At the DFT-PBEsol level, Mg2HgSTe2 (space group P3m1) shows an enthalpy of formation of -0.70 eV per atom. According to PET-OMat-S (machine-learned potential), CeIr3 (space group R-3m) has an enthalpy of formation of -0.61 eV per atom. According to DFT-PBEsol, Cs2CuAlCl6 (space group P-3m1) has an enthalpy of formation of -1.60 eV per atom. According to SCAN, AgCuSn2 (space group Pnnm) (remark: doubtful: it includes the strain energy of another functional's geometry) has an enthalpy of formation of 0.07 eV per atom. According to PBE+U, MnV2O6 (space group C2/c) has an enthalpy of formation of -2.33 eV per atom. In experiments on MnV2O6 (C2/m), the formation enthalpy is -477.9 kcal/mol (powder, 298.15 K, from the elements, solution calorimetry). At the DFT (LDA) level, ScBP2 (space group P-3m1) (remark: doubtful: it includes the strain energy of another functional's geometry) shows an enthalpy of formation of -0.58 eV per atom. At the PET-OMat-S (machine-learned potential) level, In2GaAs3 (space group P6_3mc) shows an enthalpy of formation of -0.24 eV per atom. According to PET-OMat-S (machine-learned potential), CoNi2Cu (space group I-4m2) has an enthalpy of formation of 0.07 eV per atom. According to PET-OMat-S (machine-learned potential), CrTi6C4Nb (space group P-6m2) has an enthalpy of formation of -0.55 eV per atom. According to DFT-PBEsol, Sc3Y2N5 (space group I4/mmm) has an enthalpy of formation of -1.93 eV per atom. According to SevenNet-l3i5 (machine-learned potential), In2GaAlSe6 (space group R3) has an enthalpy of formation of -0.50 eV per atom. At the DFT-PBE level, Ta3NbC2N2 (space group P3m1) shows an enthalpy of formation of -0.37 eV per atom. According to WC, Ti3Se2O4 (space group C2) has an enthalpy of formation of -2.29 eV per atom. At the PBE+D3(BJ) level, Li2AgHF2 (space group P-3m1) (remark: doubtful: it includes the strain energy of another functional's geometry) shows an enthalpy of formation of -1.43 eV per atom. According to PET-OMat-S (machine-learned potential), Ir3Cu3Al2 (space group R-3m) has an enthalpy of formation of -0.14 eV per atom. According to LAK, La3Ti2N3O4 (space group I-4m2) (remark: doubtful: it includes the strain energy of another functional's geometry) has an enthalpy of formation of -2.79 eV per atom. According to PET-OMat-S (machine-learned potential), AlGaNAs (space group R3m) has an enthalpy of formation of -0.31 eV per atom. According to DFT (LDA), In2Te5 (space group I4/m) has an enthalpy of formation of -0.21 eV per atom. In experiments on In2Te5 (phase not stated), the formation enthalpy is -175.3 kJ/mol, or -0.2596 eV/atom (298.15 K). At the DFT-PBEsol level, a sheet of TaSeS (remark: doubtful: it includes the strain energy of another functional's geometry) shows an enthalpy of formation of -0.96 eV per atom. At the DFT-PBE level, Al4Ga2PNAs4 (space group C222) shows an enthalpy of formation of -0.47 eV per atom. At the PW91 level, HfTa3Nb2N6 (space group P3m1) (remark: doubtful: it includes the strain energy of another functional's geometry) shows an enthalpy of formation of -1.08 eV per atom. According to revPBE+D3(BJ), As8Te9 (space group R-3m) (remark: doubtful: it includes the strain energy of another functional's geometry) has an enthalpy of formation of 0.00 eV per atom. At the PBE+U level, LiFeSbO4 (space group Imma) shows an enthalpy of formation of -1.96 eV per atom. According to DFT-PBE, Pb2Si3C5 (space group R3m) has an enthalpy of formation of 0.73 eV per atom.